Task: estimate the PBE result for Bi5Sb3 (#160).
Answer: elastic stiffness coefficient c44 14.07 GPa, isotropic Poisson ratio (VRH) 0.280, polycrystalline longitudinal elastic wave velocity vl 2.521 km s⁻¹, aggregate shear-wave velocity VS 1.395 km s⁻¹ and elastic Debye temperature θD 141.1 K